DFT results

## gas-phase dissociation Me-amd⁺ (rearranged) → CH3NC(CH3)NCH2 + H⁺, parent molecule: the neutral radical of the N,N'-dimethylacetamidinato ligand
ωB97M-V//ωB97X-D3(BJ) results
remark: not checked against measurements
dissociation energy at 0 K: 7.00 eV

## carborundum (#186), I<sub>2</sub> stacking fault on (0001), periodic images 50 Å apart
TASK on r2SCAN geometries results
remark: not checked against measurements
calculated band gap narrowing: 0.393 eV
valence band edge relative to the perfect crystal's: 0.050 eV
conduction band edge relative to the perfect crystal's: -0.343 eV

## gaseous BMe(AsH3), name: (arsine)(methyl)boron
r2SCAN-D4//ωB97X-D3(BJ) results
remark: not checked against measurements; a ground state's spin is unsure
vertical ionization energy: 7.41 eV
adiabatic ionization energy: 6.18 eV

## CH<sub>3</sub>CHCH<sub>2</sub>/Cu(111)
r2SCAN+rVV10//rev-vdW-DF2 results
remark: the same calculation in rev-vdW-DF2 missed its lab check on binding energies
harmonic free energy of adsorption at 10 Pa (200 °C): 0.53 eV
harmonic free energy of adsorption at 10 Pa (300 °C): 0.77 eV
harmonic free energy of adsorption at 10 Pa (400 °C): 1.00 eV

## the reaction Ni(iPr-dad)2(g) + Al(CH3)3(g) → NiAl(s) + 5 CH3CCH(g) + 4 HCN(g) + 17/2 H2(g), iPr-dad: 1,4-diisopropyl-1,4-diazabutadiene
optB88-vdW//rev-vdW-DF2 results
remark: this method missed its lab check, putting depositions too far uphill
electronic reaction energy: 17.69 eV
reaction free energy with each gas at 1 bar (200 °C): 4.39 eV
reaction free energy with each gas at 1 bar (300 °C): 2.12 eV
reaction free energy with each gas at 1 bar (400 °C): -0.16 eV

## bulk SnF<sub>4</sub> crystal (I4/mmm), etch reaction SnF4(s) + H2(g) → SnHF3(g) + HF(g)
RPBE//r2SCAN+rVV10 results
remark: only r2SCAN+rVV10 has a lab check's verdict
overall reaction energy per atom removed: 0.34 eV

## hydroxylated monoclinic HfO<sub>2</sub>(-111) surface (2.3 terminal OH/nm², 2.3 bridging OH/nm²), surface Hf atom (bonded to 6 O, and to O of the adsorbate; 1.8 Å below the adsorbate-free surface's top heavy atom) beside intact adsorbed CO2, areal coverage of 0.76 per square nanometer
r2SCAN ΔSCF on r2SCAN+rVV10 geometries results
remark: its lab check passed, but had no case like this; its calibration, in a metal, may not carry over; at best metastable, as a reacted form is lower; less sure for a transition metal in a compound
core-level Hf 4f7/2 binding energy (from the vacuum level of the adsorbate-free surface, calibrated to one measured line): 21.54 eV

## indium gallium zinc oxide (#10), sulfur at the oxygen position (S<sub>O</sub>), Ga and Zn ordered in rows, charge +1, spin 1/2, on the O site with 2 Ga and 2 Zn at a mean 2.03 Å, about Cs symmetry, nucleus: Ga with 3 O at 1.82 to 1.89 Å and 1 S at 2.25 Å, 2.25 Å from the atom with the most spin, mean of 2 alike
PBEsol on HSE06 geometries results
remark: this charge is never the stable one; the sign means little, as η is near 1
quadrupole coupling eQVzz/h of ⁶⁹Ga: -25.8 MHz

## reaction Si3H8* + Cl* → SiH3SiH2SiH2* + HCl* on Ni/Si-terminated NiSi(010) (axes b < a < c)
harmonic transition-state theory on rev-vdW-DF2 results
remark: this method missed its lab check on barriers; an adsorbate has partly split
log10 of the forward rate constant in s⁻¹ (200 °C, per site at unit coverages): 0.2
log10 of the forward rate constant in s⁻¹ (300 °C, per site at unit coverages): 2.3
log10 of the forward rate constant in s⁻¹ (400 °C, per site at unit coverages): 3.8

## α-cristobalite SiO<sub>2</sub>(101) with 4.9 Q³ silanols/nm², C atom (in C12H29HfN3; bonded to H, N and C) of the adsorbed product of the step O-Hf(NEt2)3* + H → O-Hf(NEt2)2(NEtCHMe)* + H2 (earlier: Hf(NEt2)4 binds at O-H and loses NEt2 as HNEt2), areal coverage of 0.61 per square nanometer
HSE06 ΔSCF on r2SCAN+rVV10 geometries results
remark: not checked against measurements; the product may have lower forms; about the mean of a spin-split line
core-level C 1s binding-energy shift (relative to C bonded to 2 H, N and C in gaseous Hf(NEt2)4): -0.70 eV

## CH<sub>2</sub>C(CH)O/Ru(10-11)
optB88-vdW//rev-vdW-DF2 results
remark: the same calculation in rev-vdW-DF2 missed its lab check
formation energy (against CH4(g), H2O(g) and H2(g)): 2.34 eV

## the gas-phase reaction PH2(NH2) → PH + NH3
ωB97M-V//PBE0-D3(BJ) results
remark: not checked against measurements
reaction enthalpy at 298 K: 202.8 kJ/mol
Gibbs energy of reaction at 298 K and 1 bar: 164 kJ/mol
Gibbs energy of reaction at 500 K and 1 bar: 138 kJ/mol
Gibbs energy of reaction at 700 K and 1 bar: 112 kJ/mol

## Y<sub>3</sub>InC (#221), DFT-r2SCAN optimised crystal structure
PBEsol + Boltzmann transport with a constant mean free path results
remark: the same calculation in r2SCAN missed its lab check; its Fermi surface is small, so slight doping could change this greatly
apparent carrier density from the size of the mean Hall coefficient at 295 K: 0.0448 ×10²² cm⁻³
Hall mobility at 295 K per nm of mean free path: 4.79 cm²/(V s)

## L12 scandium trialuminide, silicon at the scandium position (Si<sub>Sc</sub>)
PBEsol results
remark: not checked against measurements
lowest principal value of the elastic dipole (positive if it expands the crystal): -0.5 eV
middle principal value of the elastic dipole (positive if it expands the crystal): -0.4 eV
highest principal value of the elastic dipole (positive if it expands the crystal): -0.4 eV

## alpha-Al2O3 (R-3c)
RPBE//rev-vdW-DF2 results
remark: not checked against measurements
formation energy: -2.77 eV per atom
expt.: formation enthalpy -3.4735 eV/atom (α)

## gas-phase reaction Rh(hfac)(CO)2 → Rh(CO)2 + hfac, hfac: hexafluoroacetylacetonate
r2SCAN-D4//PBE0-D3(BJ) results
remark: not checked against measurements
reaction enthalpy at 298 K: 435.8 kJ/mol